Simulation summary

According to r2SCAN on r2SCAN+rVV10 geometries, a surface Ru atom (bonded to 9 Ru, and to O of the adsorbate; level with the adsorbate-free surface's top heavy atom) beside intact adsorbed iPrOH on bare Ru(0001) (coverage 0.99 per nm²) has a net Bader charge of the ruthenium atom in the ground state of 0.11 e and a Bader charge on Ru in the core-hole state, including the charge of the hole of -0.17 e.
At the r2SCAN+rVV10 level, Ru on free-standing 1L h-BN with a V_B under +2% biaxial strain (tensile) (where the adatom comes to rest) shows a QB(Ru) of 1.05 e, a Hirshfeld moment on Ru of 0.84 μ_B, a total spin magnetic moment of 1 μ_B and a d_min(Ru–N) of 1.90 Å.